Calculated properties

HSE run on orthorhombic Ba6Mg2In (space group Fmmm), (100) slab, 6.1 Å film (remark: doubtful: it includes the strain energy of another functional's geometry) finished: surface energy per unit area = 0.35 J/m2